Calculated properties

## a shorted capacitor of polar (Pca21) Hf0.5Zr0.5O2 (001) on Ti-ended TiN(111) and under Ta(110), 8 cation planes thick, ordered alloy, rock-salt TiN and bcc Ta strained to fit the film, abrupt single-domain model, polarization counted from cubic fluorite, polarized toward the top interface, at the interface that the polarization points away from
r²SCAN+rVV10 results
remark: not checked against measurements
interfacial separation (outermost film cations to first electrode plane): 2.80 Å
electrode rumpling (first atomic layer): 0.15 Å
net Bader charge on the half of the electrode adjacent to the interface: 6.23 e/nm²
mean Bader charge on the outermost oxygen atoms of the film: -1.40 e
maximum protrusion of film oxygen beyond the film's outermost cations: 1.69 Å